orthorhombic GeOCl<sub>2</sub> (Pnna) was studied in r2SCAN+rVV10, where its m<sub>e</sub>* equals 0.72 m_0.

Within r2SCAN, dolomite-type SrSn(BO<sub>3</sub>)<sub>2</sub> is found to have a m<sub>e</sub>* of 0.66 m_0.

monoclinic C<sub>7</sub>H<sub>6</sub>N<sub>4</sub> (P2<sub>1</sub>/c) was studied in r2SCAN+rVV10, where its m<sub>e</sub>* equals 5.00 m_0.

Within r2SCAN, orthorhombic BeGeN<sub>2</sub> (Pna2<sub>1</sub>) is found to have a m<sub>e</sub>* of 0.37 m_0.